We ran rVV10 on SnIn2Se2Te2 (space group R3m) and found that its formation energy per atom is -0.4 eV per atom.
When Hf₂SiGeO₈ (space group C222, #21) is calculated with DFT-PBEsol, the formation energy per atom is -2.8 eV per atom.
When RbKNa₂SeS (space group Imm2, #44) is calculated with DFT-r2SCAN, the formation energy per atom is -1.3 eV per atom.
When MgScCuSn (space group F4̄3m, #216) is calculated with DFT-HSE06, the formation energy per atom is -0.3 eV per atom.